Computed values

PET-OMAD-S (machine-learned potential) predicts that Mg4Ag4BiSb3 (P-43m) has a shear modulus (Hill average) of 15.22 GPa, a Young's modulus (Hill average) of 42.10 GPa, a highest zone-centre vibration of the computed cell of 194.0 cm⁻¹, an energy of mixing from MgAgSb and MgAgBi in the F-43m structure of 2.982 meV/atom, a Poisson's ratio (Hill average) of 0.383 and a longitudinal speed of sound in a polycrystal of 3.479 km/s.
PET-OMAD-S (machine-learned potential) predicts that NbSiC2 (R3m) has a shear modulus (Hill average) of 76.48 GPa, a Young's modulus (Hill average) of 203.1 GPa, an elastic constant C11 of 332.0 GPa, an elastic constant C12 of 104.7 GPa, an elastic constant C13 of 132.1 GPa and an elastic constant C33 of 370.9 GPa.
DFT-PBEsol predicts that 3R-copper scandium oxide has a shear modulus (Hill average) of 46.25 GPa, a Young's modulus (Hill average) of 125.7 GPa, an elastic constant C11 of 217.6 GPa, an elastic constant C12 of 72.20 GPa and an elastic constant C13 of 108.7 GPa.
DFT-PBEsol gives Hf4Si3GeS4 (I-42m) a shear modulus (Hill average) of 100.2 GPa, a Young's modulus (Hill average) of 244.8 GPa, a highest zone-centre vibration of the computed cell of 404.7 cm⁻¹, an energy of mixing from HfSiS and HfGeS in the P4/nmm structure of 2.185 meV/atom, a Poisson's ratio (Hill average) of 0.222 and a longitudinal speed of sound in a polycrystal of 5.752 km/s.
PET-OMat-S (machine-learned potential) predicts that TaWMoC2 (R3m) has a shear modulus (Hill average) of 119.5 GPa, a Young's modulus (Hill average) of 313.8 GPa, an elastic constant C11 of 452.9 GPa, an elastic constant C12 of 163.9 GPa, an elastic constant C13 of 211.6 GPa and an elastic constant C33 of 439.8 GPa.
DFT-PBEsol predicts that In2PSb (P-4m2) has a shear modulus (Hill average) of 24.54 GPa, a Young's modulus (Hill average) of 63.75 GPa, an elastic constant C11 of 91.10 GPa, an elastic constant C12 of 25.77 GPa, an elastic constant C13 of 41.42 GPa and an elastic constant C33 of 75.73 GPa.
DFT-PBEsol gives KNbS2 (P63/mmc) a shear modulus (Hill average) of 50.13 GPa, a Young's modulus (Hill average) of 124.0 GPa, an elastic constant C11 of 147.9 GPa, an elastic constant C12 of 51.12 GPa and an elastic constant C13 of 35.63 GPa.
PET-OMat-S (machine-learned potential) predicts that TiMoN (P3m1) has a shear modulus (Hill average) of 103.0 GPa, a Young's modulus (Hill average) of 267.8 GPa, an elastic constant C11 of 412.0 GPa, an elastic constant C12 of 106.7 GPa, an elastic constant C13 of 147.7 GPa and an elastic constant C33 of 384.4 GPa.